First-principles data

With r2SCAN, we obtain for a (10-10)-oriented YRhIn surface [P-62m] (d_slab = 19.2 Å) a density of states N(E) averaged over approximately E_F ± 0.2 eV of 0.617 states/eV per atom.